Computed values

At the r2SCAN level, lithium dihydrogen arsenate (LiH$_{2}$AsO$_{4}$) in #33 (at 300 K) shows a third- to second-order force ratio F$_{3}$/F$_{2}$ in percent at classical thermal displacements of 18, a 4ph percentage of the scattering rate of heat-carrying modes of 31 and a coherence contribution to lattice thermal conductivity in percent of 30.
At the r2SCAN level, MgSO4 in Cmcm (at 300 K) shows a third- to second-order force ratio F$_{3}$/F$_{2}$ in percent at classical thermal displacements of 12, a 4ph percentage of the scattering rate of heat-carrying modes of 10 and a coherence contribution to lattice thermal conductivity in percent of 3.
At the r2SCAN level, BaZrSi$_{2}$O$_{7}$ in #14 (at 600 K) shows a third- to second-order force ratio F$_{3}$/F$_{2}$ in percent at classical thermal displacements of 19, a 4ph percentage of the scattering rate of heat-carrying modes of 13 and a coherence contribution to lattice thermal conductivity in percent of 31.
At the r²SCAN+U level, BiVO(PO$_{4}$) in #2 (at 300 K) shows a third- to second-order force ratio F$_{3}$/F$_{2}$ in percent at classical thermal displacements of 14, a 4ph percentage of the scattering rate of heat-carrying modes of 7 and a coherence contribution to lattice thermal conductivity in percent of 4.
According to r²SCAN+rVV10, Si$_{2}$Te in #63 (at 300 K) has a third- to second-order force ratio F$_{3}$/F$_{2}$ in percent at classical thermal displacements of 16, a 4ph percentage of the scattering rate of heat-carrying modes of 12 and a coherence contribution to lattice thermal conductivity in percent of 0.00.
According to r2SCAN, CaAlAsO in #186 (at 300 K) has a third- to second-order force ratio F$_{3}$/F$_{2}$ in percent at classical thermal displacements of 18, a 4ph percentage of the scattering rate of heat-carrying modes of 8 and a coherence contribution to lattice thermal conductivity in percent of 1.
At the r2SCAN level, LaZnAl11O19 in P63mc (at 600 K) shows a third- to second-order force ratio F$_{3}$/F$_{2}$ in percent at classical thermal displacements of 16, a 4ph percentage of the scattering rate of heat-carrying modes of 10 and a coherence contribution to lattice thermal conductivity in percent of 36.
According to r²SCAN+rVV10, In2TeSe in P-6m2 (at 300 K) has a third- to second-order force ratio F$_{3}$/F$_{2}$ in percent at classical thermal displacements of 19, a 4ph percentage of the scattering rate of heat-carrying modes of 15 and a coherence contribution to lattice thermal conductivity in percent of 1.
According to r2SCAN, Cr$_{4}$SnS$_{8}$ in #216 (at 600 K) has a third- to second-order force ratio F$_{3}$/F$_{2}$ in percent at classical thermal displacements of 24, a 4ph percentage of the scattering rate of heat-carrying modes of 9 and a coherence contribution to lattice thermal conductivity in percent of 3.
According to r²SCAN+rVV10, MgCdTe2 in Pm (at 300 K) has a third- to second-order force ratio F$_{3}$/F$_{2}$ in percent at classical thermal displacements of 23, a 4ph percentage of the scattering rate of heat-carrying modes of 22 and a coherence contribution to lattice thermal conductivity in percent of 2.
According to r2SCAN, Sr2ZnO3 in Pnma (at 300 K) has a third- to second-order force ratio F$_{3}$/F$_{2}$ in percent at classical thermal displacements of 20, a 4ph percentage of the scattering rate of heat-carrying modes of 5 and a coherence contribution to lattice thermal conductivity in percent of 9.
At the r2SCAN level, A15 Mo$_{3}$Ge (at 300 K) shows a third- to second-order force ratio F$_{3}$/F$_{2}$ in percent at classical thermal displacements of 10, a 4ph percentage of the scattering rate of heat-carrying modes of 4 and a coherence contribution to lattice thermal conductivity in percent of 2.